compound & symmetry & system & method & remark & density of electronic states g(E) within roughly 0.2 eV on either side of the Fermi level [states/eV per atom] \\
\hline
Pt2Ga3 & No. 164 & (0001)-oriented surface, 10.5 Å film & DFT-PBEsol & doubtful & 0.243 \\